Computed values

Within optB88-vdW//r2SCAN+rVV10, the reaction AlMe3 → AlMe2* + Me* (AlMe3 = trimethylaluminium) at a full inhibitor layer of bis(dimethylamino)dimethylsilane (bound by SiMe2(NMe2)2 → SiC6H17N2* + ½ H2; 1.9 per nm²) on clean Ru(0001) (1.57 nm² cell) (remark: not checked against measurements; from a constrained structure, not a true saddle; the inhibitors move aside, over an unknown barrier; the top may be a constrained point on the way into the layer) is found to have an apparent activation energy relative to the separated reactants of -0.20 eV.
The reaction O-H* + Mo(NtBu)2(NMe2)2 → O-Mo(NtBu)2(NMe2)* + HNMe2 (Mo(NtBu)2(NMe2)2 = bis(tert-butylimido)bis(dimethylamido)molybdenum) at a full inhibitor layer of ethanol (bound by EtOH + OH* → C2H5O* + H2O; 5.4 per nm²) on a-Al<sub>2</sub>O<sub>3</sub> (7.2 OH/nm²) (1.11 nm² cell) was studied in r2SCAN+rVV10 (remark: not checked against measurements; a surface atom is drawn up, over an unknown barrier; an unconfirmed saddle; one patch of a glass that a learned potential made; the slab has a lower form), where its apparent activation energy relative to the separated reactants equals 1.88 eV and its transition-state energy difference between the inhibited and uninhibited surfaces (inhibited − uninhibited, each at its best site) equals 3.07 eV.
The reaction O-H* + Ru(EtCp)2 → O-Ru(EtCp)* + EtCpH (Ru(EtCp)2 = bis(ethylcyclopentadienyl)ruthenium) at a full inhibitor layer of methanesulfonic acid (bound by MeSO3H + OH* → CH3SO3* + H2O; 0.7 per nm²) on methyl-terminated amorphous SiO<sub>2</sub> with residual OH (2.8 Si-CH<sub>3</sub> and 1.4 OH per nm²), a model of SiOCH (1.45 nm² cell) was studied in optB88-vdW//r2SCAN+rVV10 (remark: not checked against measurements; one patch of a glass that a learned potential made; the slab may have a lower form), where its apparent activation energy relative to the separated reactants equals 1.37 eV, its barrier height measured from the adsorbed state equals 2.24 eV, its transition-state energy difference between the inhibited and uninhibited surfaces (inhibited − uninhibited, each at its best site) equals 0.56 eV, its reaction energy with the products still adsorbed, referenced to the separated reactants equals 0.56 eV and its net reaction energy with reactants and products at infinite separation equals 1.99 eV.
The reaction HfCp(NMe2)3 → Hf(C5H5)(NMe2)2* + NMe2* (HfCp(NMe2)3 = (cyclopentadienyl)tris(dimethylamido)hafnium) at a full inhibitor layer of CF3COOH (bound by CF3COOH → C2O2F3* + ½ H2; 6.1 per nm²) on clean Cu(111) (1.48 nm² cell) was studied in rev-vdW-DF2//r2SCAN+rVV10 (remark: not checked against measurements; a lower path may exist; from a constrained structure, not a true saddle; the inhibitors move aside, over an unknown barrier), where its apparent activation energy relative to the separated reactants equals 5.40 eV and its transition-state energy difference between the inhibited and uninhibited surfaces (inhibited − uninhibited, each at its best site) equals 5.59 eV.
Within rev-vdW-DF2//r2SCAN+rVV10, the reaction N-H* + WOCl4 → N-WCl4(OH)* on amorphous Si<sub>3</sub>N<sub>4</sub> surface with 4.3 NH<sub>2</sub> nm⁻² and 4.3 NH nm⁻² (1.16 nm² cell) (remark: r2SCAN+rVV10 missed its lab check on barriers; its edge-sharing tetrahedra may be unusually reactive; one patch of a glass that a learned potential made; other bonds change too; the slab has a lower form) is found to have an apparent activation energy relative to the separated reactants of -0.48 eV.
Within r2SCAN+rVV10, the reaction [C2H3O2]* + AlMe3 → Me* + [C2H3O2]AlMe2* (AlMe3 = trimethylaluminium) at a full inhibitor layer of acetic acid (bound by AcOH → C2H3O2* + ½ H2; 7.4 per nm²), less one molecule per cell, on clean W(110) (1.48 nm² cell) (remark: not checked against measurements; from a constrained structure, not a true saddle) is found to have an apparent activation energy relative to the separated reactants of 2.16 eV and a barrier height measured from the adsorbed state of 2.60 eV.
The reaction Si-O + HF → Si-F + H-O of one molecule with one Si-O bond in organosilicate glass (SiCOH) in porous form (methyl:Si = 2:3, cell formula Si<sub>27</sub>C<sub>18</sub>O<sub>45</sub>H<sub>54</sub>) (at one 1.63 Å bond picked for a low product, with the attacked Si bonded to 3 O and 1 C, and the leaving O to 2 Si at an angle of 138° to the bond) was studied in rev-vdW-DF2 on r2SCAN+rVV10 geometries (remark: barely checked against measurements; the glass is a bond-switching model; probably about 0.2 eV too low, to judge by coupled cluster on molecules; the highest of 2 saddles), where its transition state energy E<sub>TS</sub> (referenced to the free gas and pristine glass) equals 0.81 eV and its barrier to reaction from the molecule's energetically most favourable state beside the bond equals 1.15 eV.
The reaction Ru(chd)(CO)3 → Ru(chd)(CO)2* + CO* (Ru(chd)(CO)3 = tricarbonyl(1,3-cyclohexadiene)ruthenium) at a full inhibitor layer of butylphosphonic acid (bound by BuPO3H2 → PC4H10O3* + ½ H2; 5.6 per nm²) on bare TiN(100) (1.78 nm² cell) was studied in r2SCAN+rVV10 (remark: not checked against measurements; a surface atom is drawn up, over an unknown barrier; from a constrained structure, not a true saddle; its electronic state is in doubt), where its apparent activation energy relative to the separated reactants equals 8.39 eV, its barrier height measured from the adsorbed state equals 8.75 eV and its transition-state energy difference between the inhibited and uninhibited surfaces (inhibited − uninhibited, each at its best site) equals 9.31 eV.
The reaction O-H* + HfCp(NMe2)3 → O-Hf(C5H5)(NMe2)2* + HNMe2 (HfCp(NMe2)3 = (cyclopentadienyl)tris(dimethylamido)hafnium) at a full inhibitor layer of butylphosphonic acid (bound by BuPO3H2 + OH* → PC4H10O3* + H2O; 3.3 per nm²) on amorphous HfO2 with 6.7 OH per nm² (1.19 nm² cell) was studied in HSE06-D3(BJ)//r2SCAN+rVV10 (remark: not checked against measurements; from a constrained structure, not a true saddle; one patch of a glass that a learned potential made), where its apparent activation energy relative to the separated reactants equals 4.04 eV, its barrier height measured from the adsorbed state equals 4.94 eV and its transition-state energy difference between the inhibited and uninhibited surfaces (inhibited − uninhibited, each at its best site) equals 5.79 eV.